Simulation summary

| Formula | System | Method | Remark | Result |
|---|---|---|---|---|
| a-InGaZnO (In:Ga:Zn = 2:1:2) | O atom (bonded to 2 Ga and 2 Zn; to 1 In, 1 Ga and 2 Zn without the defect; 2.58 Å from the defect) at an O vacancy holding one H (charge +1; as H on metal; the missing O was bonded to 2 Ga and 1 Zn; nearest metals Ga at 1.7 Å, Zn at 2.1 Å, Ga at 2.8 Å, Zn at 2.9 Å and In at 3.4 Å) | LAK on r2SCAN geometries | such values missed their lab check; a learned potential made the glass; includes a lasting rearrangement of the glass | ¹⁷O quadrupolar coupling constant C_Q 3.36 MHz |
| a-InGaZnO (In:Ga:Zn = 2:3:1) | O atom (bonded to 1 In and 2 Ga; 3.53 Å from the defect) at an O vacancy holding one H (charge -1; as H on metal; the missing O was bonded to 2 In, 1 Ga and 1 Zn; nearest metals In at 2.1 Å, Zn at 2.1 Å, Ga at 2.3 Å, In at 2.9 Å and Ga at 3.4 Å) | r2SCAN meta-GGA | such values missed their lab check; a learned potential made the glass; it may ionize in a larger cell; metals trap two of the electrons, and in HSE06 such forms are almost never as stable as charge +1 | ¹⁷O quadrupolar coupling constant C_Q 4.68 MHz; asymmetry η_Q of the quadrupole coupling tensor 0.32 |